Simulation summary

| compound | system | method | remark | stress-form piezoelectric constant (e33) [C/m²] | stress-form piezoelectric constant (e31) [C/m²] | stress-form piezoelectric constant (e15) [C/m²] | effective e31 of a clamped film [C/m²] |
|---|---|---|---|---|---|---|---|
| Be-Ge co-doped wurtzite AlN with 4.17% Be and 4.17% Ge on the cation sites | stress-free, one quasi-random Al44Be2Ge2N48 cell, single domain | r2SCAN | not checked against measurements | 1.40 | -0.54 | -0.27 | -0.91 |